| Crystal | Space group | Method | Lowest optical phonon at the zone centre (negative if imaginary) [cm⁻¹] |
|---|---|---|---|
| MgYIr2In2 | P-3m1 | HSE12s | 50.29 |